According to r2SCAN+rVV10, AgSnSb$_{2}$Te$_{4}$ (P2/m, #10) has an Im ε$_{inter}$ at ħω = 0.5 eV of 28, an Im ε$_{inter}$ at ħω = 0.75 eV of 29, an Im ε$_{inter}$ at ħω = 1 eV of 49, an Im ε$_{inter}$ at ħω = 1.25 eV of 65, an Im ε$_{inter}$ at ħω = 1.5 eV of 52 and an Im ε$_{inter}$ at ħω = 2 eV of 38.
According to r2SCAN, Mg$_{2}$Pt$_{3}$Zn$_{2}$ (C2/m, #12) has an Im ε$_{inter}$ at ħω = 0.5 eV of 90, an Im ε$_{inter}$ at ħω = 0.75 eV of 60, an Im ε$_{inter}$ at ħω = 1 eV of 32, an Im ε$_{inter}$ at ħω = 1.25 eV of 24, an Im ε$_{inter}$ at ħω = 1.5 eV of 18 and an Im ε$_{inter}$ at ħω = 2 eV of 14.
At the r2SCAN level, CaNi$_{3}$Zn$_{2}$ (P6/mmm, #191) shows an Im ε$_{inter}$ at ħω = 0.5 eV of 29, an Im ε$_{inter}$ at ħω = 0.75 eV of 40, an Im ε$_{inter}$ at ħω = 1 eV of 31, an Im ε$_{inter}$ at ħω = 1.25 eV of 43, an Im ε$_{inter}$ at ħω = 1.5 eV of 24 and an Im ε$_{inter}$ at ħω = 2 eV of 13.
At the r2SCAN level, AcRhSiN (P4/nmm, #129) shows an Im ε$_{inter}$ at ħω = 3 eV of 8.1 and an Im ε$_{inter}$ at ħω = 5 eV of 6.5.
According to r2SCAN, YIn$_{2}$ (Imma, #74) has an Im ε$_{inter}$ at ħω = 3 eV of 16 and an Im ε$_{inter}$ at ħω = 5 eV of 7.2.
According to r2SCAN+rVV10, GaAlBi$_{2}$ (I$\bar{4}$2d, #122) has an Im ε$_{inter}$ at ħω = 3 eV of 14 and an Im ε$_{inter}$ at ħω = 5 eV of 11.
According to r2SCAN+rVV10, La$_{3}$N$_{2}$ (P$\bar{3}$m1, #164) has an Im ε$_{inter}$ at ħω = 3 eV of 4.3 and an Im ε$_{inter}$ at ħω = 5 eV of 5.9.
According to r2SCAN, Ti$_{2}$Ni$_{2}$Sb (P4/mbm, #127) has an Im ε$_{inter}$ at ħω = 3 eV of 17 and an Im ε$_{inter}$ at ħω = 5 eV of 9.2.
At the r2SCAN level, Sc$_{6}$C$_{2}$O$_{2}$N (C2/m, #12) shows an Im ε$_{inter}$ at ħω = 0.5 eV of 12, an Im ε$_{inter}$ at ħω = 0.75 eV of 9.6, an Im ε$_{inter}$ at ħω = 1 eV of 9.9, an Im ε$_{inter}$ at ħω = 1.25 eV of 6.5, an Im ε$_{inter}$ at ħω = 1.5 eV of 6.0 and an Im ε$_{inter}$ at ħω = 2 eV of 6.5.
According to r2SCAN, Ba$_{2}$Sr$_{3}$Al$_{5}$Sn (P$\bar{6}$m2, #187) has an Im ε$_{inter}$ at ħω = 3 eV of 13 and an Im ε$_{inter}$ at ħω = 5 eV of 4.8.
At the r2SCAN level, Zr$_{2}$Al (Cmcm, #63) shows an Im ε$_{inter}$ at ħω = 0.5 eV of 69, an Im ε$_{inter}$ at ħω = 0.75 eV of 48, an Im ε$_{inter}$ at ħω = 1 eV of 40, an Im ε$_{inter}$ at ħω = 1.25 eV of 37, an Im ε$_{inter}$ at ħω = 1.5 eV of 30 and an Im ε$_{inter}$ at ħω = 2 eV of 23.
According to r2SCAN, CaMg5Pd6 (P2/m) has an Im ε$_{inter}$ at ħω = 0.5 eV of 93, an Im ε$_{inter}$ at ħω = 0.75 eV of 38, an Im ε$_{inter}$ at ħω = 1 eV of 18, an Im ε$_{inter}$ at ħω = 1.25 eV of 11, an Im ε$_{inter}$ at ħω = 1.5 eV of 7.7 and an Im ε$_{inter}$ at ħω = 2 eV of 9.9.